Simulation summary

Task: estimate the DFT-PBEsol result for Ti3Ru [Immm].
Answer: formation enthalpy -0.40 eV atom⁻¹

Task: estimate the PET-MAD-S 1.6+D3(BJ) (machine-learned potential) result for LiCuAl2Se4 [I-4].
Answer: formation enthalpy -1.00 eV atom⁻¹